Computed values

compound & symmetry & functional & remark & formation energy [eV/atom] \\
\hline
SrCd2P2 & P-3m1 & MS2 & doubtful: it includes the strain energy of another functional's geometry & -0.6 \\
Ru5Rh3 & Im-3m & DFT-PBEsol & - & 0.6 \\
Ta₃TiC₂Ge₂ & P3m1, #156 & rMS-RPBEl & - & -0.6 \\
Nb₅Pd & Cmmm, #65 & optPBE-vdW & - & -0.1 \\
InAl₅PSb₅ & P3m1, #156 & r2SCAN-L & - & -0.3 \\
Ta₂Mn₂FeAl & Cmcm, #63 & MS0 & doubtful: it includes the strain energy of another functional's geometry & -0.2 \\
Hg2Be2SeTe3 & P3m1 & DFT-PBEsol & - & -0.2 \\
Sr₂AgSn & P2₁/m, #11 & PET-OMat-S (machine-learned potential) & - & -0.5 \\
Cd2MgS2Se & Imm2 & PET-MAD-S 1.6 (machine-learned potential) & - & -1.1 \\
Fe₇Al & Fm3̄m, #225 & DFT-r2SCAN & doubtful & 0.0 \\
Hf₂Br₅Cl & Amm2, #38 & rVV10 & - & -1.6 \\
Ag₂Pd₃Sn & C2/m, #12 & optB88-vdW & - & -0.3 \\